First-principles data

Crystal & Method & Result \\
\hline
dimerized surface with H–Si(O)–Si–F units & Quantum ESPRESSO (PBE, equivalent core) & Si 2p shift of the left atom 0.53 eV \\
H$_{2}$N-Si-CH$_{2}$-Si-CH$_{3}$ dimer structure & VASP (PBE, half hole) & Si 2p shift of the left atom 0.70 eV; Si 2p shift of the right atom 0.64 eV \\
Si–Si dimer with H$_{2}$N– on the left atom and –CH$_{3}$ on the right under +1.5% applied strain & Quantum ESPRESSO (PBE, equivalent core) & Si 2p shift of the left atom 0.63 eV; Si 2p shift of the right atom 0.28 eV \\
H–Si(NH)–O–Si–H surface dimer at a strain of −1% & VASP (PBE, half hole) & Si 2p shift of the left atom 1.29 eV; Si 2p shift of the right atom 1.16 eV \\
H2N–Si–O–Si(O)(O)–CH3 dimers at +1.5% strain & r2SCAN ΔSCF with a full core hole & Si 2p shift of the left atom 1.46 eV; Si 2p shift of the right atom 3.02 eV \\
H$_{3}$CO–Si–Si(O)–H surface dimer under +2% strain & Quantum ESPRESSO (PBE, equivalent core) & Si 2p shift of the left atom 0.63 eV \\
H$_{2}$N-Si-CH$_{2}$-Si-SH dimer structure & Quantum ESPRESSO (PBE, equivalent core) & Si 2p shift of the left atom 0.74 eV; Si 2p shift of the right atom 0.71 eV \\
ClSi–SiCl dimer structure (ε = +1%) & Quantum ESPRESSO (PBE, equivalent core) & Si 2p shift of the left atom 0.69 eV; Si 2p shift of the right atom 0.69 eV \\
Si(CH$_{2}$)–Si dimer terminated by H$_{2}$N on the left and NH$_{2}$ on the right & VASP (PBE, half hole) & Si 2p shift of the left atom 0.51 eV; Si 2p shift of the right atom 0.56 eV \\